Task: estimate the DFT-HSE06 result for O interstitial in amorphous InGaZnO₄ (cooling rate 3 K/ps) (at a site where it rests at charge 0 as a peroxide ion, with O bonded to Ga at 1.89 Å, In at 2.19 Å, and O bonded to Zn at 1.96 Å, In at 2.25 Å, Ga at 2.33 Å, Fermi level at the conduction band minimum, against ½O2) (remark: a learned potential made the glass; not checked against measurements, and a related check on crystals missed; a single hole may be bound too weakly; one site in one model).
Answer: defect formation energy E^f[X^q] for q = -1 0.23 eV

Q: What does RPBE//rev-vdW-DF2 give for the reaction Ir(EtCp)* → Ir(cyclo[C(CHCH3)CHCHCHCH])* + H* on Si-terminated IrSi(011) (axes b < a < c) (remark: this method puts whole depositions too far uphill)?
A: The reaction energy at infinite separation of the adsorbed species is 0.20 eV.

Task: estimate the DFT-PBEsol result for N on Ge's site next to S on Ge's site in diamond-cubic Ge (space group Fd-3m) (at the measured lattice, charge +1, C3v symmetry).
Answer: average distance between the defect N and its 3 neighbouring Ge atoms in a supercell of 64 lattice sites sampled at a single k-point 1.944 Å and average distance between the defect S and its 3 neighbouring Ge atoms in a supercell of 64 lattice sites sampled at a single k-point 2.405 Å

Q: What does r2SCAN+rVV10 give for the reaction [C2H3O2]* + Hf(OtBu)4 → OtBu* + [C2H3O2]Hf(OtBu)3 (Hf(OtBu)4 = tetrakis(tert-butoxo)hafnium) at a full inhibitor layer of acetic acid (bound by AcOH + OH* → C2H3O2* + H2O; 3.4 per nm²) on amorphous SiO₂ with 4.1×10¹⁴ OH/cm² (cell footprint 1.45 nm²) (remark: not checked against measurements; one patch of a glass that a learned potential made; the slab has a lower form)?
A: The reaction energy before product desorption, relative to the separated reactants is -1.27 eV and the reaction energy from the separated reactants to the separated products is -0.17 eV.

Q: What does transition-state theory on r2SCAN+rVV10 give for the reaction RuO4 → RuO3* + O* at a full inhibitor layer of ethanethiol (bound by EtSH → C2H5S* + ½ H2; 5.0 per nm²), less one molecule per cell, on pristine TiN(100) (surface cell area 1.78 nm², p = 10 Pa) (remark: not checked against measurements; its electronic state is in doubt; other bonds change too; the inhibitors move aside, over an unknown barrier; the product can fall back, so it assumes a further step that takes 1 s; with estimated vibrations)?
A: The log10 of net reaction events per site per second at 150 °C, disregarding competing reactions is -10.2, the log10 of net reaction events per site per second at 250 °C, disregarding competing reactions is -8.1 and the log10 of net reaction events per site per second at 350 °C, disregarding competing reactions is -6.6.

Q: What does DFT-HSE06 give for Fe at an interstitial site in zinc-blende Si₀.₅Ge₀.₅ (an ordered alloy, charge 0, spin 1, about Td symmetry, nucleus: Si with 4 Ge at 2.40 Å, 9.9 Å from the atom with the most spin, mean of 12 alike)?
A: The net unpaired spin inside the atomic Voronoi polyhedron is 0.000 electrons.

Q: What does r2SCAN+rVV10 give for vacancy-compensated Hf-doped GaN in the layered hexagonal phase, kept flat, with 18.8% Hf and 6.25% vacancies per cation site (fully relaxed Ga₃₆Hf₉N₄₈ supercell, one special quasi-random structure)?
A: The average effective coordination number of Ga is 3.8, the average first-shell bond length of Ga is 1.966 Å, the average effective coordination number of Hf is 4.3, the average first-shell bond length of Hf is 2.072 Å, the average effective coordination number of N is 3.7 and the average first-shell bond length of N is 1.988 Å.

Q: What does HSE06-D3//r2SCAN+rVV10 give for SiHMe3 adsorbed on bare AlN(10-10) (coverage 1.08 per nm², reacted: split into SiC2H7 (on Al and N) and CH3 (on Al), 1 Si-C bond opened) (remark: not checked against measurements; other products may be lower)?
A: The reactive adsorption energy from the gas (negative if exothermic) is -3.08 eV.

Task: estimate the DFT-HSE06 result for interstitial N in α-Al2O3 (space group R-3c) (charge +2, spin 1/2, about C1 symmetry, nucleus: Al with 6 O at 1.84 to 2.03 Å, 2.6 Å from the atom with the most spin) (remark: a lower, rearranged state exists; the isotropic part lacks core polarization).
Answer: ²⁷Al isotropic hyperfine coupling constant 17.8 MHz and axial hyperfine coupling constant b of ²⁷Al with A∥ = a + 2b 1.77 MHz

Q: What does r2SCAN-D4//ωB97X-D3(BJ) give for dissociative electron ionisation of an isolated InOCl molecule giving neutral InO, Cl⁺ and 2 outgoing electrons (remark: not checked against measurements)?
A: The 0 K thermochemical threshold energy is 16.35 eV.

Q: What does optB88-vdW//rev-vdW-DF2 give for the reaction Ru(PhEt)(chd)* → Ru(chd)* + PhEt* on Ru(0001) (PhEt: ethylbenzene, chd: 1,3-cyclohexadiene) (remark: the same calculation in rev-vdW-DF2 missed its lab check; the path may rise further; only an estimate, as no saddle converged)?
A: The transition-state energy relative to the adsorbed reactant is 1.35 eV and the transition-state level on the energy profile, with the gas-phase reactant as zero is -0.49 eV.

Q: What does r2SCAN ΔSCF give for a Ga atom (neighbours O at 1.80, 1.90, 1.90, 1.97 and 2.00 Å; nearest metal Ga at 2.87 Å; 2.33 Å from the defect) at interstitial H (charge +1; as a hydroxyl; nearest metals Ga at 2.3 Å, Ga at 2.5 Å, Ga at 2.5 Å, In at 2.6 Å and Zn at 3.0 Å) in amorphous multicomponent oxide with In, Ga and Zn cations in a mole ratio of 2:2:1 (remark: not checked against measurements; a learned potential made the glass; without the cell's charged background, about 0.2 eV higher per unit of positive charge)?
A: The Ga 2p binding energy relative to the average for gallium in the defect-free film is 0.16 eV.